Simulation summary

rhombohedral TlInS$_{3}$ (R3m), +2% biaxial strain in the (0001) plane; MACE-MPA-0+D3(BJ) (machine-learned potential); energy relative to the unstrained cell: 6.234 meV/atom; mean in-plane stress, positive in tension: 2.177 GPa
tetragonal Sr$_{2}$TiSnO$_{6}$ (P4/mmm), +1.12% shear strain between [001] and [100]; rigid-ion Morse (force field); energy relative to the unstrained cell: 0.519 meV/atom; shear stress: 1.162 GPa
Tl3AsSe3 (R3m), +1% biaxial strain in the (10-10) plane; PBE; energy relative to the unstrained cell: 0.220 meV/atom; mean in-plane stress, positive in tension: 0.115 GPa
cubic Mn$_{3}$CuZn$_{4}$ (Im$\bar{3}$m), -3% biaxial strain in the (111) plane; SevenNet-0 (machine-learned potential); energy relative to the unstrained cell: 11.30 meV/atom; mean in-plane stress, positive in tension: -4.326 GPa
In4NPAs2 (Pm), +2.4% uniaxial strain along [010]; PBEsol+D3; energy relative to the unstrained cell: 3.417 meV/atom; uniaxial stress, positive in tension: 1.873 GPa
scandium aluminate perovskite, +2.4% biaxial strain in the (001) plane; PET-MAD-S 1.6 (machine-learned potential); energy relative to the unstrained cell: 13.70 meV/atom; mean in-plane stress, positive in tension: 9.497 GPa
monoclinic ordered TlGaS$_{0.25}$Se$_{1.75}$ (Pm), +3% biaxial strain in the (001) plane, other dimensions held; rev-vdW-DF2; energy relative to the unstrained cell: 11.34 meV/atom; mean in-plane stress, positive in tension: 2.125 GPa
orthorhombic PtAgCuAl (Pmmm), +2.4% uniaxial strain along [001]; EAM (force field) (remark: doubtful: it relaxed to a cell whose proportions differ from the given one's by over 8%); energy relative to the unstrained cell: 2.616 meV/atom; uniaxial stress, positive in tension: 2.431 GPa